Ti₂LuYO₆ in P3̄m1
functional: MACE-MPA-0 (machine-learned potential)
V/N: 12.7 Å3/atom

PtCo₈ in I4/mmm
functional: MEAM (force field)
stiffness matrix element C44: 99.58 GPa
isotropic Poisson ratio (VRH): 0.322
polycrystalline longitudinal elastic wave velocity v_l: 5.434 km/s
speed of sound (shear waves, polycrystal): 2.784 km/s
θ_D from elastic constants: 408.9 K